{"compound": "tetragonal ZrNiSiP", "space_group": "P4/nmm, tetragonal", "method": "r2SCAN", "unscreened plasma frequency [eV]": 3.49, "RMS Fermi velocity [×10⁵ m/s]": 3.17, "product of resistivity and mean free path [×10⁻¹⁶ Ω m²]": 17.9, "smallest principal plasma frequency [eV]": 2.08, "plasma frequency along the direction where it is highest [eV]": 4.02, "resistivity × MFP along the best axis [×10⁻¹⁶ Ω m²]": 13.7}
{"compound": "SrAgTe2S4", "space_group": "I-42m", "method": "r2SCAN", "unscreened plasma frequency [eV]": 2.83, "RMS Fermi velocity [×10⁵ m/s]": 5.72, "product of resistivity and mean free path [×10⁻¹⁶ Ω m²]": 36.3, "smallest principal plasma frequency [eV]": 2.59, "plasma frequency along the direction where it is highest [eV]": 3.26, "resistivity × MFP along the best axis [×10⁻¹⁶ Ω m²]": 26.6}
{"compound": "BaPtAs2", "space_group": "P2/m", "method": "r2SCAN+rVV10", "unscreened plasma frequency [eV]": 2.28, "RMS Fermi velocity [×10⁵ m/s]": 6.81, "product of resistivity and mean free path [×10⁻¹⁶ Ω m²]": 67.6, "smallest principal plasma frequency [eV]": 1.57, "plasma frequency along the direction where it is highest [eV]": 2.80, "resistivity × MFP along the best axis [×10⁻¹⁶ Ω m²]": 45.6}
{"compound": "orthorhombic V₃Ru₃Rh₂", "space_group": "Pmmm, orthorhombic", "method": "r2SCAN", "unscreened plasma frequency [eV]": 5.39, "RMS Fermi velocity [×10⁵ m/s]": 4.02, "product of resistivity and mean free path [×10⁻¹⁶ Ω m²]": 7.57, "smallest principal plasma frequency [eV]": 4.71, "plasma frequency along the direction where it is highest [eV]": 5.84, "resistivity × MFP along the best axis [×10⁻¹⁶ Ω m²]": 6.64}
{"compound": "TiTaPd", "space_group": "P4/nmm", "method": "r2SCAN", "unscreened plasma frequency [eV]": 4.30, "RMS Fermi velocity [×10⁵ m/s]": 4.03, "product of resistivity and mean free path [×10⁻¹⁶ Ω m²]": 11.8, "smallest principal plasma frequency [eV]": 3.76, "plasma frequency along the direction where it is highest [eV]": 4.54, "resistivity × MFP along the best axis [×10⁻¹⁶ Ω m²]": 10.6}
{"compound": "rhombohedral Co₂Ni₂Ga", "space_group": "R-3m, rhombohedral", "method": "r2SCAN", "unscreened plasma frequency [eV]": 3.50, "RMS Fermi velocity [×10⁵ m/s]": 3.10, "product of resistivity and mean free path [×10⁻¹⁶ Ω m²]": 13.3, "smallest principal plasma frequency [eV]": 3.43, "plasma frequency along the direction where it is highest [eV]": 3.54, "resistivity × MFP along the best axis [×10⁻¹⁶ Ω m²]": 12.2}
{"compound": "tetragonal Ca₂Cu₄InGa₃", "space_group": "P-4m2, tetragonal", "method": "r2SCAN", "unscreened plasma frequency [eV]": 5.59, "RMS Fermi velocity [×10⁵ m/s]": 7.32, "product of resistivity and mean free path [×10⁻¹⁶ Ω m²]": 12.1, "smallest principal plasma frequency [eV]": 3.74, "plasma frequency along the direction where it is highest [eV]": 6.32, "resistivity × MFP along the best axis [×10⁻¹⁶ Ω m²]": 9.63}
{"compound": "orthorhombic LaMg₄Ag₂", "space_group": "Cmmm, orthorhombic", "method": "r2SCAN", "unscreened plasma frequency [eV]": 5.47, "RMS Fermi velocity [×10⁵ m/s]": 6.86, "product of resistivity and mean free path [×10⁻¹⁶ Ω m²]": 11.9, "smallest principal plasma frequency [eV]": 4.64, "plasma frequency along the direction where it is highest [eV]": 5.88, "resistivity × MFP along the best axis [×10⁻¹⁶ Ω m²]": 10.4}
{"compound": "hexagonal LaNi₃Ga₂", "space_group": "P6/mmm, hexagonal", "method": "r2SCAN", "unscreened plasma frequency [eV]": 4.89, "RMS Fermi velocity [×10⁵ m/s]": 5.17, "product of resistivity and mean free path [×10⁻¹⁶ Ω m²]": 11.5, "smallest principal plasma frequency [eV]": 3.49, "plasma frequency along the direction where it is highest [eV]": 6.89, "resistivity × MFP along the best axis [×10⁻¹⁶ Ω m²]": 6.72}
{"compound": "tetragonal MgPt₆Al", "space_group": "P4/mmm, tetragonal", "method": "r2SCAN", "unscreened plasma frequency [eV]": 5.60, "RMS Fermi velocity [×10⁵ m/s]": 4.95, "product of resistivity and mean free path [×10⁻¹⁶ Ω m²]": 8.52, "smallest principal plasma frequency [eV]": 5.49, "plasma frequency along the direction where it is highest [eV]": 5.66, "resistivity × MFP along the best axis [×10⁻¹⁶ Ω m²]": 8.29}
{"compound": "NaPd3O4", "space_group": "Pm-3n", "method": "r2SCAN", "unscreened plasma frequency [eV]": 2.96, "RMS Fermi velocity [×10⁵ m/s]": 3.52, "product of resistivity and mean free path [×10⁻¹⁶ Ω m²]": 21.0}
{"compound": "orthorhombic Y₃Pt₄Si₄", "space_group": "Immm, orthorhombic", "method": "r2SCAN", "unscreened plasma frequency [eV]": 2.93, "RMS Fermi velocity [×10⁵ m/s]": 4.28, "product of resistivity and mean free path [×10⁻¹⁶ Ω m²]": 26.9, "smallest principal plasma frequency [eV]": 2.15, "plasma frequency along the direction where it is highest [eV]": 3.54, "resistivity × MFP along the best axis [×10⁻¹⁶ Ω m²]": 20.5}
{"compound": "tetragonal MgZrTi", "space_group": "P4/nmm, tetragonal", "method": "r2SCAN", "unscreened plasma frequency [eV]": 3.15, "RMS Fermi velocity [×10⁵ m/s]": 2.82, "product of resistivity and mean free path [×10⁻¹⁶ Ω m²]": 15.4, "smallest principal plasma frequency [eV]": 1.73, "plasma frequency along the direction where it is highest [eV]": 3.65, "resistivity × MFP along the best axis [×10⁻¹⁶ Ω m²]": 11.5}
{"compound": "rhombohedral AgCo₃Pd₂Se₈", "space_group": "R3m, rhombohedral", "method": "r2SCAN", "unscreened plasma frequency [eV]": 2.56, "RMS Fermi velocity [×10⁵ m/s]": 3.19, "product of resistivity and mean free path [×10⁻¹⁶ Ω m²]": 25.2, "smallest principal plasma frequency [eV]": 2.40, "plasma frequency along the direction where it is highest [eV]": 2.86, "resistivity × MFP along the best axis [×10⁻¹⁶ Ω m²]": 22.6}
{"compound": "tetragonal VGaAl₂", "space_group": "I4/mmm, tetragonal", "method": "r2SCAN", "unscreened plasma frequency [eV]": 1.56, "RMS Fermi velocity [×10⁵ m/s]": 3.27, "product of resistivity and mean free path [×10⁻¹⁶ Ω m²]": 78.0, "smallest principal plasma frequency [eV]": 1.24, "plasma frequency along the direction where it is highest [eV]": 1.70, "resistivity × MFP along the best axis [×10⁻¹⁶ Ω m²]": 71.3}
{"compound": "orthorhombic TiNbIrPt", "space_group": "Pmmm, orthorhombic", "method": "r2SCAN", "unscreened plasma frequency [eV]": 6.57, "RMS Fermi velocity [×10⁵ m/s]": 5.32, "product of resistivity and mean free path [×10⁻¹⁶ Ω m²]": 6.63, "smallest principal plasma frequency [eV]": 6.13, "plasma frequency along the direction where it is highest [eV]": 7.05, "resistivity × MFP along the best axis [×10⁻¹⁶ Ω m²]": 6.26}
{"compound": "tetragonal CuSbAs₂", "space_group": "I-42d, tetragonal", "method": "r2SCAN+rVV10", "unscreened plasma frequency [eV]": 1.38, "RMS Fermi velocity [×10⁵ m/s]": 4.45, "product of resistivity and mean free path [×10⁻¹⁶ Ω m²]": 119, "smallest principal plasma frequency [eV]": 1.35, "plasma frequency along the direction where it is highest [eV]": 1.45, "resistivity × MFP along the best axis [×10⁻¹⁶ Ω m²]": 107}
{"compound": "tetragonal V₅Ni₄Pt", "space_group": "P4/mmm, tetragonal", "method": "r2SCAN", "unscreened plasma frequency [eV]": 3.93, "RMS Fermi velocity [×10⁵ m/s]": 3.06, "product of resistivity and mean free path [×10⁻¹⁶ Ω m²]": 10.8, "smallest principal plasma frequency [eV]": 3.77, "plasma frequency along the direction where it is highest [eV]": 4.21, "resistivity × MFP along the best axis [×10⁻¹⁶ Ω m²]": 9.71}
{"compound": "orthorhombic AgAu₂Sn₂", "space_group": "Immm, orthorhombic", "method": "r2SCAN", "unscreened plasma frequency [eV]": 7.49, "RMS Fermi velocity [×10⁵ m/s]": 11.2, "product of resistivity and mean free path [×10⁻¹⁶ Ω m²]": 10.3, "smallest principal plasma frequency [eV]": 5.89, "plasma frequency along the direction where it is highest [eV]": 8.29, "resistivity × MFP along the best axis [×10⁻¹⁶ Ω m²]": 8.75}
{"compound": "monoclinic Ca₃CuGe₃", "space_group": "C2/m, monoclinic", "method": "r2SCAN", "unscreened plasma frequency [eV]": 2.62, "RMS Fermi velocity [×10⁵ m/s]": 4.92, "product of resistivity and mean free path [×10⁻¹⁶ Ω m²]": 36.8, "smallest principal plasma frequency [eV]": 1.60, "plasma frequency along the direction where it is highest [eV]": 3.58, "resistivity × MFP along the best axis [×10⁻¹⁶ Ω m²]": 21.5}
{"compound": "monoclinic Ce₄TiO₄S₄", "space_group": "C2/m, monoclinic", "method": "r2SCAN", "unscreened plasma frequency [eV]": 0.49, "RMS Fermi velocity [×10⁵ m/s]": 0.50, "product of resistivity and mean free path [×10⁻¹⁶ Ω m²]": 130, "smallest principal plasma frequency [eV]": 0.19, "plasma frequency along the direction where it is highest [eV]": 0.75, "resistivity × MFP along the best axis [×10⁻¹⁶ Ω m²]": 71.3}
{"compound": "tetragonal Sc₂FePt", "space_group": "P4/mmm, tetragonal", "method": "r2SCAN", "unscreened plasma frequency [eV]": 5.53, "RMS Fermi velocity [×10⁵ m/s]": 4.66, "product of resistivity and mean free path [×10⁻¹⁶ Ω m²]": 9.11, "smallest principal plasma frequency [eV]": 4.93, "plasma frequency along the direction where it is highest [eV]": 5.81, "resistivity × MFP along the best axis [×10⁻¹⁶ Ω m²]": 7.94}
{"compound": "orthorhombic Mo₁₂NiAl₃", "space_group": "Pmmm, orthorhombic", "method": "r2SCAN", "unscreened plasma frequency [eV]": 2.78, "RMS Fermi velocity [×10⁵ m/s]": 3.00, "product of resistivity and mean free path [×10⁻¹⁶ Ω m²]": 20.6, "smallest principal plasma frequency [eV]": 1.87, "plasma frequency along the direction where it is highest [eV]": 3.14, "resistivity × MFP along the best axis [×10⁻¹⁶ Ω m²]": 16.4}
{"compound": "hexagonal AuZr₄N₃", "space_group": "P6₃/mmc, hexagonal", "method": "r2SCAN", "unscreened plasma frequency [eV]": 3.69, "RMS Fermi velocity [×10⁵ m/s]": 4.50, "product of resistivity and mean free path [×10⁻¹⁶ Ω m²]": 17.9, "smallest principal plasma frequency [eV]": 2.67, "plasma frequency along the direction where it is highest [eV]": 4.11, "resistivity × MFP along the best axis [×10⁻¹⁶ Ω m²]": 14.7}
{"compound": "Heusler Co₂FeSn", "space_group": "Fm-3m, cubic", "method": "r2SCAN", "unscreened plasma frequency [eV]": 6.04, "RMS Fermi velocity [×10⁵ m/s]": 11.3, "product of resistivity and mean free path [×10⁻¹⁶ Ω m²]": 15.3, "spin polarization of the current [%]": 100}
{"compound": "Cu2SeF", "space_group": "C2/m", "method": "r2SCAN", "unscreened plasma frequency [eV]": 3.34, "RMS Fermi velocity [×10⁵ m/s]": 3.99, "product of resistivity and mean free path [×10⁻¹⁶ Ω m²]": 18.3, "smallest principal plasma frequency [eV]": 1.42, "plasma frequency along the direction where it is highest [eV]": 4.22, "resistivity × MFP along the best axis [×10⁻¹⁶ Ω m²]": 11.5}
{"compound": "tetragonal Ag₅InSn", "space_group": "P4/mmm, tetragonal", "method": "r2SCAN", "unscreened plasma frequency [eV]": 7.47, "RMS Fermi velocity [×10⁵ m/s]": 11.6, "product of resistivity and mean free path [×10⁻¹⁶ Ω m²]": 10.5, "smallest principal plasma frequency [eV]": 7.41, "plasma frequency along the direction where it is highest [eV]": 7.59, "resistivity × MFP along the best axis [×10⁻¹⁶ Ω m²]": 10.3}
{"compound": "orthorhombic YbPtGe", "space_group": "Pnma, orthorhombic", "method": "r2SCAN", "unscreened plasma frequency [eV]": 3.01, "RMS Fermi velocity [×10⁵ m/s]": 2.65, "product of resistivity and mean free path [×10⁻¹⁶ Ω m²]": 15.8, "smallest principal plasma frequency [eV]": 2.42, "plasma frequency along the direction where it is highest [eV]": 3.48, "resistivity × MFP along the best axis [×10⁻¹⁶ Ω m²]": 11.7}
{"compound": "In3GaBi2", "space_group": "Pmc21", "method": "r2SCAN+rVV10", "unscreened plasma frequency [eV]": 5.27, "RMS Fermi velocity [×10⁵ m/s]": 9.11, "product of resistivity and mean free path [×10⁻¹⁶ Ω m²]": 17.6, "smallest principal plasma frequency [eV]": 4.69, "plasma frequency along the direction where it is highest [eV]": 6.23, "resistivity × MFP along the best axis [×10⁻¹⁶ Ω m²]": 13.9}
{"compound": "La8AgIn2", "space_group": "Immm", "method": "r2SCAN", "unscreened plasma frequency [eV]": 2.36, "RMS Fermi velocity [×10⁵ m/s]": 2.54, "product of resistivity and mean free path [×10⁻¹⁶ Ω m²]": 24.1, "smallest principal plasma frequency [eV]": 2.28, "plasma frequency along the direction where it is highest [eV]": 2.49, "resistivity × MFP along the best axis [×10⁻¹⁶ Ω m²]": 22.9}
{"compound": "orthorhombic Pd₆Bi₂Te", "space_group": "Immm, orthorhombic", "method": "r2SCAN", "unscreened plasma frequency [eV]": 3.94, "RMS Fermi velocity [×10⁵ m/s]": 5.15, "product of resistivity and mean free path [×10⁻¹⁶ Ω m²]": 19.2, "smallest principal plasma frequency [eV]": 3.05, "plasma frequency along the direction where it is highest [eV]": 4.55, "resistivity × MFP along the best axis [×10⁻¹⁶ Ω m²]": 15.5}
{"compound": "tetragonal HfNi₁₂Al₃", "space_group": "P4/mmm, tetragonal", "method": "r2SCAN", "unscreened plasma frequency [eV]": 2.85, "RMS Fermi velocity [×10⁵ m/s]": 2.52, "product of resistivity and mean free path [×10⁻¹⁶ Ω m²]": 19.7, "smallest principal plasma frequency [eV]": 2.15, "plasma frequency along the direction where it is highest [eV]": 3.14, "resistivity × MFP along the best axis [×10⁻¹⁶ Ω m²]": 16.2}